Calculated properties

Si–Si bond rupture in aqueous medium with OH⁻ as the etching species (silicon represented by the cluster Si(SiH3)(OH)2–SiH3), 4 additional explicit water molecules, 1 M etchant, associative mechanism by DLPNO-CCSD(T)/CBS//B3LYP-D4 plus ωB97M-V/SMD solvation (remark: this method missed its lab check; the change with temperature is unreliable) → log10 of the Eyring rate constant per bond (s⁻¹) at 80 °C and 1 M etchant 3.6
zinc blende SZn (space group #216), Cr replacing Zn (CrZn), most stable configuration of each charge state by r²SCAN (remark: not checked against measurements) → (+/0) defect level above the top of the valence band 0.77 eV, d(ET − EV)/dp, +1/0 level -2 meV/GPa, shift per unit pressure of the (+1/0) trap depth measured from the conduction band edge, EC − ET 61 meV/GPa [lab value: SZn (phase not stated): defect level above the valence band 1 eV (for Cr, donor (0/+), substitutional on cation site)]
α-Al2O3 (space group #167), Ru replacing Al (RuAl), charge 0, spin 1/2, about C3 symmetry, nucleus: O with 3 Al at 1.85 to 2.02 Å and 1 Ru at 2.03 Å, 2.03 Å from the atom with the most spin, mean of 3 alike by HSE06 → oxygen-17 hyperfine interaction tensor eigenvalue closest to zero 2.55 MHz, ¹⁷O principal hyperfine coupling constant (middle by magnitude) 3.92 MHz, principal component of A(¹⁷O) with the largest absolute value -8.78 MHz, core-polarization contribution to the ¹⁷O isotropic hyperfine coupling constant 1.79 MHz
3-atom W cluster on bare C54 TiSi2, (001) face, most favorable adsorption geometry found, cluster unreacted with the surface by r2SCAN+rVV10 (remark: this method missed its lab check; rests on an intact structure that is metastable against reacting with the surface; the thin slab distorts; the surface is metastable, as it has a lower form) → −E_form per atom of the adsorbed cluster, relative to isolated adatoms (positive = stable) 1.06 eV, single-atom removal energy, referenced to an isolated adatom on the surface 1.86 eV, energy per atom above the bulk-metal reference 2.20 eV, energy released per atom on forming the adsorbed cluster from free gas-phase atoms (positive if exothermic) 6.15 eV
hexagonal C2SiTi3 (space group #194), Os diffusion by exchange with a vacancy, substitutional on the Si site, paired with V_Si by r²SCAN → Bader charge on Os at the saddle point -1.67 e, μ(Os) at the transition state 0 Bohr magnetons, defect relaxation volume in the saddle-point configuration 1.3 Å^3, shortest Os-Ti interatomic distance at the saddle point 2.40 Å, shortest Os-Si interatomic distance at the saddle point 2.49 Å
the reaction Rh(CH2CHCHCH2)(Cp)* → Rh(Cp)* + CH2CHCHCH2* on Rh(211) precovered with 7.9 NH per nm², 1.78 nm² cell by rev-vdW-DF2 (remark: this method missed its lab check on clean surfaces' barriers; it binds differently on the clean surface) → ΔETS relative to the clean surface (gas-phase reference for both) 3.45 eV
rutile GeO2 (space group #136), Mo replacing Ge (MoGe), overall spin moment 1 μB when the defect charge is +1, 2 μB when it is 0 by HSE06 + one-dimensional multiphonon theory (remark: other routes probably dominate; depends on where the coupling is taken; such values missed their lab check badly, and real capture can be far faster) → direct multiphonon hole capture cross-section at 300 K, charge state 0 3.1e-23 cm², direct multiphonon hole capture cross-section at 150 K, charge state 0 2.7e-23 cm², direct multiphonon hole capture cross-section at 450 K, charge state 0 6.7e-23 cm², Cp (300 K, direct multiphonon capture, defect charge q = 0 before capture) 3.2e-16 cm³/s, local Arrhenius activation energy of the cross-section for capturing a hole at charge 0, near 300 K 0.03 eV
InP, Bi replacing In (BiIn), charge +2, atom: Bi with 4 P at 2.62 Å, part of the defect by r²SCAN → net Bader charge on Bi in the ground state 0.78 e
In-Ga-Zn oxide (amorphous, 2:3:1 metal atomic ratio), O atom (bonded to 2 Ga and 1 Zn at 1.80 to 1.96 Å), sample 7, generated by quenching, no defect introduced by LAK on r2SCAN geometries (remark: such values missed their lab check; a learned potential made the glass) → ¹⁷O QCC (C_Q) 4.69 MHz
interstitial Pt in amorphous Ru80P20, initially placed in the largest voids and relaxed, averaged over sites by r²SCAN (remark: a learned potential made the glass) → QB(Pt), relaxed site -0.50 e, Bader volume of Pt at its equilibrium site 16.3 Å^3, magnetic moment of Pt at rest 0 Bohr magnetons, nearest-neighbour distance from Pt at its equilibrium position 2.36 Å
gas-phase abstraction Pt(CH3)3Cp + O → Pt(CH2)(CH3)2Cp + OH by ωB97M-V//ωB97X-D3(BJ) (remark: this method missed its lab check on transition metals' reaction enthalpies) → enthalpy of reaction at 298 K -12.0 kJ/mol, reaction Gibbs free energy (T = 100 °C, p = 1 bar) -23.4 kJ/mol, reaction Gibbs free energy (T = 200 °C, p = 1 bar) -27.0 kJ/mol, reaction Gibbs free energy (T = 300 °C, p = 1 bar) -30.8 kJ/mol, reaction Gibbs free energy (T = 400 °C, p = 1 bar) -34.8 kJ/mol
the reaction HCOOH* → HCOO* + H* on Ir(211) precovered with 1.6 (EtCp) per nm², 1.82 nm² cell by RPBE//rev-vdW-DF2 (remark: any barrier to entering the layer is left out) → ETS − E(gas-phase reactant) -0.25 eV
dissociation of adsorbed BH3 into adsorbed BH2 and H on B-precovered Ru(0001) (23.6 B atoms per nm²), A = 1.02 nm² by harmonic transition-state theory on optB88-vdW//rev-vdW-DF2 (remark: the same calculation in rev-vdW-DF2 missed its lab check on clean surfaces' barriers; the surface itself rearranges; the layer rearranges into a lower form than its reference; the layer has a lower arrangement that the search missed; the saddle has no imaginary mode on a rigid slab; counts from the reactant's rearranged layer; the top may be too high, as its layer is in a higher form than the reactant's; the search may have missed a lower arrangement of the layer) → log10 of the forward rate constant in s⁻¹ at 200 °C 9.9, log10 of the forward rate constant in s⁻¹ at 300 °C 10.4, log10 of the forward rate constant in s⁻¹ at 400 °C 10.7
ordered Hf0.5Zr0.5O2 (space group #7), vacancy–Ga defect pair (VO–GaHf), ferroelectric orthorhombic phase with alternating (001) planes of Hf and Zr, q = -3, at the O site neighboring 2 Hf at 2.04–2.14 Å and 1 Zr at 2.17 Å by r²SCAN → atoms-in-molecules (AIM) charge of one oxygen atom 2.1 Å from the defect's center -1.32 e, atoms-in-molecules (AIM) charge of one oxygen atom 2.3 Å from the defect's center -1.31 e, avg. Bader charge (2 O sites, 2.8 Å from defect center) -1.29 e, atoms-in-molecules (AIM) charge of one hafnium atom 2.8 Å from the defect's center 2.40 e, atoms-in-molecules (AIM) charge of one oxygen atom 3.0 Å from the defect's center -1.33 e, atoms-in-molecules (AIM) charge of one zirconium atom 3.0 Å from the defect's center 2.50 e
monoclinic HfO2, oxygen divacancy (VO–VO), at O sites with 4 Hf neighbors (average 2.20 Å) and 4 Hf neighbors (average 2.20 Å), spin moment 0 μB in the -2 charge state and 1 μB in the -3 charge state by DD-r2SCAN (remark: the spin is unsure; a lower electronic state was found) → (2-/3-) defect level above the top of the valence band 6.12 eV, (2-/3-) defect level below the bottom of the conduction band 0.46 eV
rock salt CTa (space group #225), Zn replacing Ta (ZnTa) by PBEsol (remark: not checked against measurements) → formation energy change ΔE_form for a -1.5% hydrostatic change in cell volume -18 meV, formation energy change ΔE_form for a +1.5% hydrostatic change in cell volume 11 meV, formation energy relative to the unstrained crystal at -2% biaxial strain in the (001) plane -101 meV, formation energy relative to the unstrained crystal at +2% biaxial strain in the (001) plane -23 meV, strain-induced shift in formation energy, uniaxial stress along [100], ε = -1% -16 meV, strain-induced shift in formation energy, uniaxial stress along [100], ε = +1% -3 meV
reactant complex of the gas-phase reaction MoH2Cp2 + SiF(OSiH3)3 → MoH2CpF + Si(OSiH3)3(cyclo[CHCHCHCHCH]), singlet; second reactant: a molecular model of a fluoride; surface modeled: silica by PW6B95-D3(BJ)//ωB97X-D3(BJ) (remark: not checked against measurements) → relative enthalpy at 298 K (vs. separated reactants) -39.4 kJ/mol
indium gallium oxide (amorphous, 1 In per 1 Ga), O atom (bonded to 1 In and 2 Ga; 2.73 Å from the defect) at interstitial H (charge -1; as a hydroxyl; nearest metals In at 2.4 Å, Ga at 2.4 Å, Ga at 2.5 Å, Ga at 2.8 Å and Ga at 3.1 Å) by r²SCAN (remark: not checked against measurements; a learned potential made the glass; it may ionize in a larger cell; metals trap two of the electrons, and in HSE06 such forms are almost never as stable as charge +1; without the cell's charged background, about 0.2 eV higher per unit of positive charge; with the core hole its sign may differ) → initial-state chemical shift of the O 1s binding energy from its mean in the defect-free film 0.74 eV, initial-state ΔBE(O 1s) vs. the same atom without the defect 0.30 eV
monoclinic (P21/c) HfO2 with Se on 6.25% of the anion sites, stress-free, Hf32O60Se4 cell by HSE06 (remark: not checked against measurements) → calculated E_gap (counting any defect levels) 4.22 eV
V_Si defect in the near-interface region of SiO2-on-Si0.5Ge0.5(001) with Si0.5Ge0.5 pseudomorphically strained to Si, d = 2.2 Å from interface 1 into Si0.5Ge0.5, Ge_2Si_2 coordination, Fermi level at the Si0.5Ge0.5 valence-band maximum, Si reference by r²SCAN (remark: one site in one model; not checked against measurements) → formation energy of the -1 charge state 1.94 eV, formation energy of the -2 charge state 2.43 eV
gaseous MgCl(NEtMe), name: chloro(ethylmethylamido)magnesium by ωB97M-V//ωB97X-D3(BJ) → cation relaxation energy (E_relaxed − E_neutral geometry) -0.23 eV
gaseous Mo(HCOO)Br3 by r2SCAN-D4//ωB97X-D3(BJ) (remark: the singlet is spin-contaminated, so the true gap may be twice this) → singlet energy relative to the triplet 43.1 kJ/mol
fluorinated bixbyite In2O3(111), with 3.4 F per nm², reaction In* + 3 F* + 2 PEt3(g) → In vacancy + InF3(PEt3)2(g) at a top In atom (originally bonded to 3 O and 3 F), 1.78 nm² cell by rev-vdW-DF2//r2SCAN+rVV10 (remark: not checked against measurements) → overall reaction energy per removed atom 2.75 eV
AlH3(N(CH3)3) adsorbed on Al/Sc-terminated Al3Sc(111) precovered with 3.0 (Cp) per nm², 2.03 nm² cell by rev-vdW-DF2 (remark: the surface itself rearranges; may include a further rebuilding of the surface) → net atoms-in-molecules (AIM) charge of the adsorbate -0.10 e, ΔΦ_ads -0.46 eV, wavenumber of the stiffest harmonic adsorbate mode 3043 cm-1
bare β-Si3N4(0001), surface Si atom (bonded to 3 N, and to O of the adsorbate; 0.2 Å below the adsorbate-free surface's top heavy atom) beside reacted AlMe2(OiPr) (split into Al (on N), 2 × CH3 (on Si) and C3H7O (on Si)), coverage 0.67 per nm² by PBEsol ΔSCF on r2SCAN+rVV10 geometries (remark: its lab check passed, but had no case like this; the surface is metastable, as it has a lower form; other products may be lower) → Si 2p3/2 core-level binding energy (CLBE, from the surface's pre-adsorption vacuum level, aligned to one measured peak) 107.43 eV, Si 2p3/2 BE shift from the substrate signal 0.71 eV
a-InGaZnO4, O atom (neighbours Ga at 1.86 Å (which has 5 O), Ga at 2.01 Å (5 O), In at 2.11 Å (5 O); H at 2.21 Å; 2.21 Å from the defect) at an O vacancy with one H 2.6 Å away (charge -1; as H on metal; the missing O was bonded to 1 In, 1 Ga and 1 Zn; the metals nearest to the vacant site are In at 1.5 Å, Ga at 1.6 Å, Ga at 2.6 Å, Ga at 3.5 Å and Ga at 3.6 Å) by LAK on r2SCAN geometries (remark: such values missed their lab check; a learned potential made the glass; the structure isn't a minimum in HSE06; metals trap two of the electrons, and in HSE06 such forms are almost never as stable as charge +1; the sign means little, as η is near 1) → ¹⁷O QCC (C_Q) -2.73 MHz, η (EFG) 0.94
In-Ga-Zn oxide (amorphous, 1:2:1 metal atomic ratio), Zn atom (bonded to 4 O; 3.09 Å from the defect) at an O vacancy (charge 0; the missing O was bonded to 1 In and 2 Ga; nearest metals Ga at 1.6 Å, Ga at 1.6 Å, In at 2.9 Å, Ga at 3.1 Å and Zn at 3.1 Å) by r²SCAN (remark: not checked against measurements; a learned potential made the glass; with the core hole its sign may differ) → initial-state chemical shift of the Zn 1s binding energy from its mean in the defect-free film 0.25 eV, initial-state ΔBE(Zn 1s) vs. the same atom without the defect -0.08 eV
hydroxylated h-La2O3(0001) with 10.0 OH/nm², reaction O-H* + Ta(NMe2)5 → O-Ta(NMe2)4* + HNMe2 (first ligand exchange), surface supercell of 1.20 nm² by r2SCAN+rVV10 → length of the newly formed Ta-O bond in the product 1.85 Å
CH3N(ads) → CH3(ads) + N(ads) on Ti5Si3(0001) with mixed Si/Ti termination by harmonic transition-state theory on RPBE//rev-vdW-DF2 (remark: the program warned about an electronic state; an adsorbed atom has sunk below the surface) → log10 of the backward rate constant in site⁻¹ s⁻¹ at 300 °C and unit coverages -19.4
zircon (O4SiZr), H–vacancy defect pair (H_{i}–V_{O}), charge 0, spin 1/2, about Cs symmetry, nucleus: Zr with 7 O at 2.14 to 2.29 Å, with the most spin by HSE06 (remark: not checked against measurements; this charge is never the stable one) → e²qQ/h (⁹¹Zr) 13.0 MHz, quadrupole asymmetry parameter 0.73
interstitial H in amorphous Ga-Sn oxide (Ga:Sn = 1:1) by DD-PBE0 (remark: a learned potential made the glass; not checked against measurements; some of its traps are shallow in r2SCAN, and may ionise in a larger cell) → standard deviation of the (+1/-1) charge transition level over sites 0.18 eV, σ[ε(+1/-1)] over sites, any downhill hops included for each charge state 0.18 eV
amorphous In-Ga-Zn oxide (In:Ga:Zn = 1:1:4), O atom (bonded to 2 In and 2 Zn; 3.31 Å from the defect) at an O vacancy holding two H (charge +2; as one H on metal and a hydroxyl; the missing O was bonded to 2 In and 2 Zn; nearest metals In at 1.9 Å, Zn at 2.1 Å, Zn at 2.2 Å, Ga at 3.1 Å and In at 3.2 Å) by LAK on r2SCAN geometries (remark: such values missed their lab check; a learned potential made the glass) → ¹⁷O QCC (C_Q) -2.02 MHz